formula; space group; case; functional; remark; substitution energy E_sub [eV]
ordered In0.25Ga0.75As; P3m1; silicon-for-indium substitution, 1 in 4; DFT-r2SCAN; doubtful; 1.17